Computed values

Mo3Co in Cmmm; MVS; DOS near E_F (about ±0.2 eV): 0.738 states/eV per atom; average band velocity magnitude at E_F: 4.196 10⁵ m/s